Calculated properties

[HISS] oxygen vacancy in amorphous indium–gallium–zinc oxide (In:Ga:Zn atomic ratio 5:1:3), 168-atom sample no. 2 (remark: a learned potential made the glass; not checked against measurements): CTL (+2/0) depth from the CBM, most stable site at each charge = -0.15 eV
[ωB97M-V//ωB97X-D3(BJ)] the gas-phase dissociation CoCl2(py) → CoCl(py) + Cl, py: pyridine (remark: not checked against measurements): BDE at 0 K = 3.77 eV
[LAK on r2SCAN geometries] amorphous form of InGaZnO4, O atom (bonded to 1 In and 2 Zn; 3.45 Å from the defect) at an O vacancy (charge +2; the missing O was bonded to 1 In and 3 Zn; nearest metals Zn at 2.0 Å, Zn at 2.1 Å, In at 2.3 Å, Zn at 2.6 Å and In at 3.2 Å) (remark: such values missed their lab check; a learned potential made the glass): ¹⁷O QCC (C_Q) = -0.80 MHz
[PBE0-D3(BJ)//ωB97X-D3(BJ)] the gas-phase dissociative ionization e⁻ + Ta(NtBu)(NMe2)3 → Ta(NtBu)(NMe2)2 + NMe2⁺ + 2 e⁻ (remark: not checked against measurements; a ground state's spin is unsure; the ion is taken intact, though it has a lower isomer): thermodynamic energy threshold E_thr at 0 K = 12.56 eV
[HISS] regular O atom near the interface of amorphous Al2O3 on bixbyite In2O3(001), 5.2 Å into the amorphous Al2O3 from interface 1, total charge +1, reaction: among the atoms of O-H, a step that breaks Al-O, Al-O and O-H and forms In-O, Al-O, Al-O, Al-O and O-H (remark: one path at one site in one model; not checked against measurements): energy of reaction (final minus initial state) = -0.72 eV
[r2SCAN+rVV10] clean Cu(111), H2 adsorbed on a full inhibitor layer of ethanethiol (bound by EtSH → C2H5S* + ½ H2; 6.1 per nm²), 1.48 nm² cell: supercell dipole moment change due to adsorption, positive when the positive end points to the vacuum = 0.00 e Å, work function change ΔΦ on adsorption = 0.01 eV, ZPE correction to E_ads = 0.02 eV, harmonic adsorption entropy at 250 °C and 1 bar = -38 J/(mol K)
[rev-vdW-DF2] Q³ α-cristobalite SiO2(101) surface (4.9 SiOH nm⁻²), band of the skeletal bend at CH bonded to two C (mixed with the C-C stretch of CH bonded to two C; skeletal bend at C bonded to two C and Si; the higher in wavenumber of 2 such; one mode per cell) at the reacting site after the step O-H* + SiPh(OMe)3 → O-SiPh(OMe)2* + MeOH, 1.6 nm² cell (remark: not checked against measurements; the product may have lower forms): I_IR per cell (E ⊥ surface) = 0.7 km/mol
[LDA on r2SCAN+rVV10 geometries] a vacancy of O at the 180° domain wall on (010) in polar orthorhombic (Pca21) HfO2, with the tetragonal pattern kept and the polar layers in register, at -1% biaxial strain across the polar axis, charge +2, defect at (0.25, 0.75, 0.25) of the non-polar parent's cell, 3-fold O site, one defect per 53 Å² of wall (remark: not checked against measurements; the wall slides freely from some places; the wall is held partway through a step, so it depends on the defects' spacing; uncorrected for its images' field, which can attract the wall): defect-to-DW binding energy (positive means attraction) = 0.702 eV
[r2SCAN molecular dynamics] (0001)-oriented graphite, one impact of a neutral 56 eV Ar atom, incident along the normal, aimed at a point 0.1 Å from the middle of the widest gap between the top atoms, on a line that passes 1.32 Å from C at the top and 1.36 Å from C at the top, slab at 0 K, depths below the host's highest atom, negative above it (remark: the total energy wasn't well conserved; one trajectory, not a mean): kinetic energy of the substrate at t = 37.3 fs = 17.54 eV, kinetic energy of the substrate at t = 78.1 fs = 19.82 eV, kinetic energy of the substrate at t = 105.5 fs = 16.15 eV, kinetic energy of the substrate at t = 116.1 fs = 22.32 eV, kinetic energy of the substrate at t = 127 fs = 21.36 eV, kinetic energy of the substrate at t = 148.8 fs = 25.33 eV
[dielectric-dependent r2SCAN hybrid on r2SCAN geometries] Si [Fd-3m], 90° Shockley partial, Burgers vector 1/6⟨112⟩, line along ⟨110⟩, glide plane (111), core structure: glide set, with the double-period reconstruction, dipole array with cores 19 Å apart (remark: not checked against measurements): E_core + E_el + E_SF per unit length of dislocation = 0.554 eV/Å
[PBE0-D3(BJ)//ωB97X-D3(BJ)] the gas-phase dissociative electron attachment e⁻ + SnMe3(dmp) → SnMe3⁻ + dmp, dmp: 3-dimethylaminopropyl (remark: not checked against measurements): thermodynamic energy threshold E_thr at 0 K = 1.32 eV
[one-shot HSE06 on r2SCAN+rVV10 orbitals and geometries] unsupported 4-cation-layer Hf0.5Zr0.5O2 (001) slab cleaved from the monoclinic P21/c phase, Hf and Zr in alternate planes, with 2 × (O replaced by 2 F) on each face per 27 Å² cell (remark: this method missed its lab check; the k-mesh can miss a band edge): ionization energy from the bulk VBM at the surface with the higher vacuum level = 10.21 eV, bulk-referenced ionization potential on the side with the lower vacuum level = 10.16 eV